{"formula": "Cl-passivated Si(110)", "case": "neutral N atom on Si's site, 1.25 nm² supercell", "xc": "RPBE//r2SCAN+rVV10", "remark": "r2SCAN+rVV10 missed its lab check; includes a rearrangement of the surface; includes the strain of a crowded layer", "E_seg (layer 6 → layer 2), negative if favorable [eV]": -0.61, "energy change on moving the atom from the sixth layer to the third layer [eV]": -0.10, "energy of the atom in the fourth layer relative to the sixth layer [eV]": -0.05}